compound & symmetry & functional & remark & m$_{e}$* [m_e] \\
\hline
InGa4As5 & R3m & r2SCAN & - & 0.04 \\
Ga$_{2}$Te$_{5}$ & Cmc2$_{1}$ & BEEF-vdW & - & 0.34 \\
GaCd$_{2}$KSe$_{4}$ & I-4 & HLE17 & - & 0.21 \\
Cs2BaMnBr6 & P-3m1 & r2SCAN+rVV10 & - & 1.29 \\
ZnLiAsO$_{4}$ & I-4 & r2SCAN & - & 0.46 \\
Cd2HgZnTe4 & Amm2 & HSE06 & - & 0.08 \\
Pb$_{4}$SSe$_{2}$Te & P4/mmm & r2SCAN & - & 0.15 \\
ordered In$_{0.8}$Al$_{0.2}$Sb & R3m & HSE06 & - & 0.03 \\
SnSi4O9 & C2 & AK13 & doubtful & 2.18 \\
Li2SnO3 & Cmmm & WC & - & 0.34 \\
LaSr$_{2}$AgSe$_{4}$ & P2/m & HSE06 & - & 0.46 \\
NiSe$_{6}$I$_{2}$ & P-1 & MS1 & - & 0.73 \\